Simulation summary

[PBEsol] Ba3IrO7 (P4/mbm), (100) surface, 7.8 Å film: average DOS within approximately ±0.2 eV of the Fermi level = 0.596 states/eV per atom, spin polarization P close to the Fermi level = 70.87 %, max. atomic spin moment m_s = 0.361 μB
[PBEsol] LaRhSb₂, slab model of the (100) surface, film thickness ~13 Å, plane indexed on the ordered lattice, Lu replacing the outermost La atoms: work function Φ = 4.2 eV
[PBEsol+U] copper(I) tetracyanoborate (P4̄3m, cubic), Hg-on-Cu substitution (Hg_Cu), 1/4 substitution: M_tot per cell = 1 μB, max. atomic spin moment m_s = 0.267 μB
[PBEsol] Sr₂PdAg(110) slab (Fm3̄m, cubic), d_slab = 7.9 Å: average DOS within approximately ±0.2 eV of the Fermi level = 0.481 states/eV per atom